r²SCAN gives VFe3O6 (space group R3) (remark: not the ground state; doubtful) a density of 5.190 g/cm^3, a ⟨dNN⟩ of 1.941 angstrom, an a of 5.033 angstrom, a c-axis lattice parameter of 13.76 angstrom, a mean separation ⟨d⟩ between iron and its 6 closest neighbors of 2.054 angstrom and a mean separation ⟨d⟩ between vanadium and its 6 closest neighbors of 1.955 angstrom.
r²SCAN predicts that ThO2 (space group Fm-3m) (at 9 GPa) has an a of 5.526 angstrom, a density of 10.39 g/cm^3, a ⟨dNN⟩ of 2.393 angstrom, a shortest Th nearest-neighbour distance of 2.393 angstrom, a longest Th–X distance (X = first-shell neighbor) of 2.393 angstrom and a ΔV/V0 of -4.026 %. When ThO2 (cubic, Fm-3m) at ambient pressure is measured, a = 5.59 Å. When ThO2 (face-centred cubic, Fm-3m) at ambient pressure is measured, the density is 10 g/cm³.